Simulation summary

HISS run on CaLaPdCu in Pm finished: volume = 25 Å³/atom
DFT-r2SCAN run on trigonal TiTa₅Al₂C₄ in #156, Si replacing Al (next to 6 Al and 6 Ta), 1 in 8 finished: lattice constant a = 3.096 Å, lattice constant c = 18.91 Å, mean distance from the doped site to its 12 nearest neighbours = 2.945 Å, change in volume per atom = -0.548 %
DFT-PBEsol run on cubic VW in #221 finished: density of states within about 0.4 eV of the Fermi level = 0.880 states/eV per atom
DFT-HSE06 run on monoclinic Ba₄SbBr₅ in #12, Cl replacing Br (3-fold site), 1 in 15 finished: theoretical widest gap near the Fermi level = 2.324 eV, theoretical gap between filled and empty levels = 2.324 eV
DFT-PBEsol run on SnSiGe2 in Pmc21, Sb substituting for Sn (site 1 of 2), 1 in 8 (remark: doubtful) finished: substitution energy = 0.5 eV
WC run on monoclinic MnB₃ in #12 (remark: doubtful: it includes the strain energy of another functional's geometry) finished: formation energy = -0.2 eV/atom
HSE06+D3(BJ) run on β-As₂Te₃, Bi replacing Te (6-fold site), 1 in 21 finished: theoretical gap between filled and empty levels = 0.000 eV
DFT-PBEsol run on rhombohedral Hf₃TiVN₅ in #160, neutral vacancy on the Hf sublattice (site 2 of 3), 40-atom cell, from the pure elements finished: formation energy = 2.4 eV